Computed values

* WGeSi (I4mm), (100) surface, 4.9 Å film: DFT (LDA) electronic density of states near the Fermi level (within about 0.2 eV) 0.504 states/eV per atom
* (0001)-oriented Sn3Pt2 surface (No. 194), t_film = 13.0 Å: DFT-PBEsol electronic density of states near the Fermi level (within about 0.2 eV) 0.429 states/eV per atom
* YCI (No. 12): vdW-DF-cx electronic density of states near the Fermi level (within about 0.2 eV) 0.281 states/eV per atom
* (100)-oriented SnPd surface (No. 62), t_film = 12.3 Å: DFT-PBE electronic density of states near the Fermi level (within about 0.2 eV) 0.410 states/eV per atom
* HgTe (mercury telluride) (No. 119), (100) slab, t_film = 8.8 Å: DFT-PBE electronic density of states near the Fermi level (within about 0.2 eV) 0.369 states/eV per atom
* MgMnGe (P4/nmm), (100) surface, 9.7 Å film: RPBE electronic density of states near the Fermi level (within about 0.2 eV) 0.791 states/eV per atom, near-E_F spin polarization -15.01 %, highest spin magnetic moment among all atomic sites 3.095 μB
* (100)-oriented PtPd surface (No. 129), t_film = 6.9 Å: DFT-PBE electronic density of states near the Fermi level (within about 0.2 eV) 1.874 states/eV per atom
* lithium-intercalated graphite (LiC6), (10-10) slab, t_film = 11.2 Å: rSCAN electronic density of states near the Fermi level (within about 0.2 eV) 0.262 states/eV per atom
* B1 hafnium nitride: DFT (LDA) electronic density of states near the Fermi level (within about 0.2 eV) 0.310 states/eV per atom, avg. Fermi velocity v_F 10.80 10⁵ m/s
* theta-TaN (P-6m2), (11-20) surface, 4.4 Å film: DFT-r2SCAN electronic density of states near the Fermi level (within about 0.2 eV) 1.014 states/eV per atom
* In (indium) (No. 225), (001) slab, t_film = 9.2 Å: DFT-PBE electronic density of states near the Fermi level (within about 0.2 eV) 0.419 states/eV per atom
* NiGe (nickel germanide), film, in (100) orientation,, with a thickness of about 8 Å: DFT (LDA) electronic density of states near the Fermi level (within about 0.2 eV) 0.549 states/eV per atom
* NiH, (001) film, about 7 Å thick, with V for the outermost Ni: DFT-PBE electronic density of states near the Fermi level (within about 0.2 eV) 0.692 states/eV per atom
* Ir2Pd (I4/mmm), (100) surface, 4.1 Å film: DFT-PBEsol electronic density of states near the Fermi level (within about 0.2 eV) 1.879 states/eV per atom
* B2 NiAl (Pm-3m), (110) surface, 8.2 Å film: optB88-vdW electronic density of states near the Fermi level (within about 0.2 eV) 0.503 states/eV per atom
* (110)-oriented MoWN surface (No. 10), t_film = 4.9 Å: DFT-PBE (remark: doubtful) electronic density of states near the Fermi level (within about 0.2 eV) 0.494 states/eV per atom
* (010)-oriented MoW2Ta2 surface (No. 42), t_film = 9.1 Å: DFT-r2SCAN (remark: doubtful) electronic density of states near the Fermi level (within about 0.2 eV) 0.667 states/eV per atom
* ordered W0.5Mo0.5, film, in (001) orientation,, slab thickness ca. 10 Å, Miller indices {211} referred to the underlying cubic lattice: DFT-PBEsol electronic density of states near the Fermi level (within about 0.2 eV) 0.708 states/eV per atom
* Co2Cu (P2/m), (001) surface, 12.1 Å film: r2SCAN+rVV10 electronic density of states near the Fermi level (within about 0.2 eV) 0.643 states/eV per atom, near-E_F spin polarization -54.76 %, highest spin magnetic moment among all atomic sites 1.968 μB
* Sc2Ni2Sn (P4/mbm), (100) surface, 7.1 Å film: DFT-r2SCAN electronic density of states near the Fermi level (within about 0.2 eV) 0.648 states/eV per atom
* (100)-oriented ordered W0.5Mo0.5Si2 surface (No. 65), t_film = 9.1 Å: DFT-PBE electronic density of states near the Fermi level (within about 0.2 eV) 0.451 states/eV per atom
* (001)-oriented B1 yttrium monosulfide surface, t_film = 10.9 Å: DFT (LDA) electronic density of states near the Fermi level (within about 0.2 eV) 0.516 states/eV per atom
* Mo (molybdenum), film, in (110) orientation,, ~9 Å thick, outermost Mo replaced by W: DFT (LDA) electronic density of states near the Fermi level (within about 0.2 eV) 0.732 states/eV per atom
* L10 NiFe (P4/mmm), (110) surface, 10.5 Å film: DFT-r2SCAN electronic density of states near the Fermi level (within about 0.2 eV) 0.741 states/eV per atom, near-E_F spin polarization -66.34 %, highest spin magnetic moment among all atomic sites 3.133 μB
* BiTl2K (No. 225): revPBE (remark: doubtful) electronic density of states near the Fermi level (within about 0.2 eV) 0.133 states/eV per atom
* Li2Ga (Cmcm), (010) surface, 9.4 Å film: DFT-PBEsol (remark: doubtful) electronic density of states near the Fermi level (within about 0.2 eV) 0.443 states/eV per atom
* NbLuSe6 (No. 6), free-standing 2D crystal, layer number N = 1: vdW-DF-C09 (remark: doubtful) electronic density of states near the Fermi level (within about 0.2 eV) 0.228 states/eV per atom
* TiPtSe2Te2 (Pm), sheet, 2 layers: DFT (LDA) electronic density of states near the Fermi level (within about 0.2 eV) 0.277 states/eV per atom
* (10-10)-oriented NiCoTe4 surface (No. 164), t_film = 13.3 Å: DFT (LDA) electronic density of states near the Fermi level (within about 0.2 eV) 0.610 states/eV per atom
* MnZn (Pm-3m), (110) surface, 6.2 Å film: DFT-PBE electronic density of states near the Fermi level (within about 0.2 eV) 0.837 states/eV per atom, near-E_F spin polarization -54.34 %, highest spin magnetic moment among all atomic sites 3.350 μB
* 1T-CrTe2 (P-3m1), sheet, 4 layers: DFT (LDA) electronic density of states near the Fermi level (within about 0.2 eV) 0.556 states/eV per atom, near-E_F spin polarization 51.96 %, highest spin magnetic moment among all atomic sites 3.085 μB
* EuGe2-type CaSi2 (P-3m1), (11-20) surface, 3.9 Å film: DFT-PBE electronic density of states near the Fermi level (within about 0.2 eV) 0.409 states/eV per atom